PdCo₃Ni₃AgIn₄ in #6 was studied in DFT (PBEsol) (remark: doubtful: it includes the strain energy of another functional's geometry), where its alloy formation enthalpy from the Pmm2 parent compounds PdNi₆AgIn₄ and PdCo₆AgIn₄ equals 12.16 meV/atom.